- tetragonal ZrAg$_8$ in I4/mmm: GFN1-xTB (tight binding) lowest optical phonon at the zone centre (negative if imaginary) 76.31 cm⁻¹
- Ba2SrZr2SnO9 in P-3m1: HSE06 hybrid DFT density 6.256 g/cm³, mean distance to the nearest neighbour 2.239 Å, lattice constant a 5.867 Å, lattice constant c 7.188 Å, mean distance from the Sn site to its 6 nearest neighbours 2.060 Å